With RPBE//rev-vdW-DF2, we obtain for IrF6 on Al/Ir(211) at an Al precoverage of 3.7 atoms/nm² (cell cross-section 1.09 nm^2) (remark: the same calculation in rev-vdW-DF2 missed its lab check on clean surfaces; the surface itself rearranges; it may split as it lands) an adsorption energy, with more negative values meaning stronger binding of -4.18 eV.
With r2SCAN+rVV10, we obtain for one Ta atom on free-standing pristine monolayer GaS (where it lands) a Ta Bader charge of 1.49 e, a Hirshfeld magnetic moment of Ta of 0.64 μB, a net spin moment of 1 μB, a r_min(Ta–S) of 2.35 Å and a r_min(Ta–Ga) of 2.45 Å.
With harmonic transition-state theory on r2SCAN+rVV10//rev-vdW-DF2, we obtain for the reaction CFC(O)O* → CC(O)O* + F* on Rh(211) (remark: the same calculation in rev-vdW-DF2 missed its lab check on barriers; the slab's lower magnetic state isn't used) a lg(k_fwd/s⁻¹) at 200 °C of 6.6, a lg(k_fwd/s⁻¹) at 300 °C of 7.8, a lg(k_fwd/s⁻¹) at 400 °C of 8.7 and a 300 °C reverse rate constant per site at unit coverages, log10(k/s⁻¹) of -3.2.
Calculations on the reaction AlH2(N(CH3)3)* → AlH2* + N(CH3)3* on Al/Co-terminated CoAl(110) with optB88-vdW//rev-vdW-DF2 (remark: the same calculation in rev-vdW-DF2 missed its lab check) yield an activation energy (Ea) relative to the adsorbed reactant state of 0.63 eV.
With r2SCAN+rVV10, we obtain for the reaction Si2H6(g) + H* → Si2H5* + H2(g) (exchange with a surface group; the molecule's Si atom gives one of its own H atoms to the leaving group, and takes the surface's) at a surface Ge atom on Ge(111)-H surface (periodic surface cell, 1.25 nm²) a r(Si-Ge), bond formed, in the product geometry of 2.39 Å and a r(Si-H), bond formed, in the product geometry of 1.49 Å.
With optB88-vdW//rev-vdW-DF2, we obtain for AlBr* → Al* + Br* on Mo(110) (remark: the same calculation in rev-vdW-DF2 missed its lab check; an earlier saddle may be higher; the saddle is mainly another motion than the bond's breaking) an activation energy (Ea) relative to the adsorbed reactant state of 0.08 eV and an apparent activation barrier, referenced to the gas-phase reactant of -2.61 eV.
With r2SCAN+rVV10//rev-vdW-DF2, we obtain for Mo(CH3C(CH2)(CH3)N)((CH3)3CN) adsorbed on Si-terminated tetragonal MoSi2(112) (remark: the same calculation in rev-vdW-DF2 missed its lab check) a ΔEf [Mo(s), CH4(g), NH3(g), H2(g) reference] of 4.70 eV.
With LC-ωPBE-D3(BJ)/SMD//B3LYP-D4, we obtain for hydrolytic Si–N scission mediated by aqueous H3PO4 in a Si(NH2)(OH)2-N(SiH3)2 cluster representing silicon nitride (with 3 extra explicit water molecules and 1 M etchant, via an associative route) (remark: this method missed its lab check) a ΔG(TS4) vs. separated reactants (Si–N cleavage, 25 °C) of 0.5 kJ mol⁻¹ and a ΔGPC relative to isolated reactants (T = 25 °C) of -34.7 kJ mol⁻¹.